Computed values

[HSE06 with spin–orbit coupling] CsNa2BO3 (space group Pmmn), holes: highest power factor over relaxation time (300 K) = 20 ×10¹⁰ W/(m K² s), highest power factor over relaxation time (600 K) = 31 ×10¹⁰ W/(m K² s), highest power factor over relaxation time (900 K) = 32 ×10¹⁰ W/(m K² s)